First-principles data

VGeSi in Fdd2, no. 43 (+1.5% uniaxial deformation along [100]) was studied in PET-OMat-S (machine-learned potential), where its mean atomic volume equals 14 A^3/atom.
CuMnF5 in P21/c was studied in r²SCAN, where its maximum local spin moment equals 3.820 Bohr magnetons.
Al₂Sn in P3̄m1, no. 164 was studied in PET-MAD-S 1.6 (machine-learned potential), where its bulk modulus B equals 63 GPa.
Within HSE06@PBE, Zn₂SSe in P3m1, no. 156 (under biaxial strain of +1% in the (0001) plane) is found to have a theoretical energy gap of 2.4 eV.
Within HSE06@PBE, LuYSi₂O₇ in C2, no. 5 (+0.8% uniaxial deformation along [001]) is found to have a theoretical energy gap of 6.7 eV.
ScGaAl2O6 in R3 (+3.6% biaxial strain in the (10-10) plane, other dimensions held) was studied in CHGNet 0.3.0 (machine-learned potential), where its energy difference ΔE with respect to the unstrained lattice equals 27.67 meV/atom and its mean biaxial stress (tension positive) equals 11.47 GPa.
B2 ZnNi (-2.4% uniaxial deformation along [001]) was studied in PBE (remark: doubtful), where its average Poisson strain equals 1.238 %.
Within PBEsol, RhGe in F-43m is found to have a DOS near EF (about ±0.2 eV) of 0.410 states/eV per atom and an average vF of 8.098 10⁵ m/s.
Within MACE-MPA-0+D3(BJ) (machine-learned potential), tetragonal rutile SnO₂ (under biaxial strain of +1% in the (001) plane) is found to have an energy difference ΔE with respect to the unstrained lattice of 2.093 meV/atom and a mean biaxial stress (tension positive) of 2.686 GPa.
Al₃As₂Sb in Imm2, no. 44 (+1.6% uniaxial deformation along [100]) was studied in HSE06, where its theoretical direct band gap equals 1.846 eV.
Ba₂TeSeO₆ in Pm, no. 6 was studied in r²SCAN (remark: doubtful: it includes the strain energy of another functional's geometry), where its formation energy per atom equals -2.1 eV atom⁻¹.
Within PBE, In₂Te₅ in I4/m, no. 87 is found to have a total (electronic + ionic) dielectric constant of 22.